When NaLi$_2$VBr$_6$ (sodium lithium vanadium bromide) (R3, #146) is calculated with r2SCAN+U+rVV10, the total magnetic moment per atom is 0.20 μ_B/atom.